Computed values

Within DFT (r2SCAN), CoSnSi2 (P4/mbm) is found to have a volume of 16 Å³ per atom.
Within DFT (r2SCAN), SrTiC (P4/nmm) is found to have a volume of 22 Å³ per atom.
Within DFT (r2SCAN), Nb3Ge5 (P31) is found to have a crystallographic density D_x of 8.14 g/cc, an E_compound − E_competing phases of 79 meV/atom, an E_coh of 5.12 eV/atom and an electronic density of states at the Fermi level N(E_F) of 0.43 per eV per atom.
tetragonal Nb₅Ga₃ (I4/mcm, No. 140) was studied in DFT (r2SCAN), where its crystallographic density D_x equals 8.32 g/cc, its E_compound − E_competing phases equals 10 meV/atom, its E_coh equals 5.50 eV/atom and its electronic density of states at the Fermi level N(E_F) equals 0.52 per eV per atom.
monoclinic PdNbO₄ (P2₁/c, No. 14) was studied in DFT (r2SCAN), where its calculated E_g equals 0.6 eV.
monoclinic CoAl₃O₆ (Pc, No. 7) was studied in DFT (r2SCAN), where its E_form equals -2.8 eV/atom.
orthorhombic Nd₆Fe₂Ga (Immm, No. 71) was studied in DFT (r2SCAN) (remark: 4f moments left out), where its maximum local magnetic moment equals 2.56 Bohr magnetons, its saturation magnetic polarisation J_s equals 0.00 T, its absolute DOS spin polarization at E_F equals 0.00 % and its energy of the lowest non-ferromagnetic order relative to the ferromagnetic state equals -28 meV per magnetic atom.
orthorhombic FePdP (Pnma, No. 62) was studied in DFT (r2SCAN), where its bulk elastic modulus equals 156 GPa.
Within r2SCAN+rVV10, trigonal Te₂S₃ (P3₂21, No. 154) is found to have a volume of 28 Å³ per atom.
As measured, NbSbO4 (Pna21) has a band gap of 3.12 eV (powder). stibiocolumbite (NbSbO₄) was studied in hybrid DFT (HSE06), where its calculated E_g equals 3.7 eV.
Within r2SCAN+DMFT at 600 K with a fixed double counting, tetragonal Ni₄Pd₁₁ZnSe₂ (P4/mmm, No. 123) (double counting: fixed, bands: r2scan, kelvin: 600) is found to have a magnetic-ion character at the poorer band edge in DMFT, set to 0 if gapless or if a wide band determines the gap of 0.00 %.
In the lab, SiC (phase not stated) shows a mean surface energy of 2.8 J/m² (ceramic). A (0001)-oriented surface of 8H-silicon carbide was studied in DFT (r2SCAN) (remark: may be polar), where its surface energy γ equals 4.3 J/m^2.
As measured, MnAs (NiAs type, P63/mmc) has a Curie temperature of 45 °C (first-order transition). hexagonal manganese arsenide (MnAs) (P6₃/mmc, No. 194) (transition: Curie) was studied in r2SCAN linear response, Monte Carlo, where its T_C (linear response) equals 621 K.
orthorhombic PbFe₄TeO₉ (Pmc2₁, No. 26) was studied in DFT (r2SCAN), where its bulk elastic modulus equals 80 GPa.
K2LiSb3O9 (Pn-3) was studied in DFT (r2SCAN), where its crystallographic density D_x equals 4.66 g/cc, its E_compound − E_competing phases equals 39 meV/atom and its E_coh equals 4.17 eV/atom.
Co2CuGe3 (Cmmm) was studied in DFT (r2SCAN), where its magnetization M equals 0.0 μ_B/atom.
Within r2SCANh, PbTiTeO6 (P-31c) is found to have a volume of 14 Å³ per atom.
Within DFT (r2SCAN), tetragonal Ag₂MgSnS₄ (P4̄2m, No. 111) is found to have a bulk elastic modulus of 57 GPa.
tetragonal Na₂HgTe₂ (I4̄2d, No. 122) was studied in r2SCAN+rVV10, where its shear modulus of elasticity equals 11 GPa and its Young's modulus (Y) equals 29 GPa.
LiLu2TaO6 (Pmn21) was studied in DFT (r2SCAN), where its bulk elastic modulus equals 141 GPa.
trigonal CoPtGa₂O₆ (P3̄1m, No. 162) was studied in r2SCAN+U, where its volume equals 11 Å³ per atom.
Within r2SCAN+rVV10, Ga3SbAs2 (C2) is found to have a crystallographic density D_x of 5.46 g/cc, an E_compound − E_competing phases of 20 meV/atom and an E_coh of 3.35 eV/atom.
Within r2SCAN+rVV10, AlNbIrTe5 (C2/m) is found to have an E_form of -0.3 eV/atom.
Within DFT (r2SCAN), hexagonal CoZn (P6̄m2, No. 187) is found to have a bulk elastic modulus of 152 GPa.